Formula	Symmetry	Theory	Remark	Result
CoMnN2(110) slab	No. 122	r2SCAN	-	WF 4.69 eV
BCo7Pt	No. 216	r2SCAN	-	V/N 10.8 Å^3/atom
Sc7Si3	No. 148	r2SCAN	the magnetic order is undecided	magnetic moment per atom 0.16 μB/atom
NbV3O8	C2	r²SCAN+U fit to orders, Monte Carlo	-	T_C from J_ij fitted to energies of spin configurations 146 K
Cr5LiO24Si8	No. 2	r²SCAN+U+rVV10	-	formation enthalpy -2.79 eV atom⁻¹
Pd8Si	No. 162	r2SCAN	-	density 11.15 g/cm^3; E_hull (compound itself excluded from the hull) 85 meV/atom; cohesive energy 4.35 eV atom⁻¹; DOS at the Fermi level 1.21 per eV per atom
elpasolite F6KRb2Sc	-	r2SCAN	-	formation enthalpy -3.56 eV atom⁻¹
Fe2Ni3Si3	No. 63	r2SCAN	-	shear modulus μ 79 GPa; elastic modulus 208 GPa